* an isolated pair of neutral Rh and Tl atoms, lowest electronic state found, relative to the separate atoms: scalar-relativistic PBE0 (remark: not checked against measurements; lacks spin-orbit coupling, which matters here) E_int at R = 1.8 Å 7.319 eV, E_int at R = 2 Å 1.484 eV, E_int at R = 2.2 Å -0.930 eV, E_int at R = 2.4 Å -1.821 eV
* an isolated pair of neutral Na and Ca atoms, lowest electronic state found, relative to the separate atoms: scalar-relativistic LDA (remark: not checked against measurements) E_int at R = 2.6 Å 0.350 eV, E_int at R = 2.8 Å -0.009 eV, E_int at R = 3 Å -0.228 eV, E_int at R = 3.25 Å -0.364 eV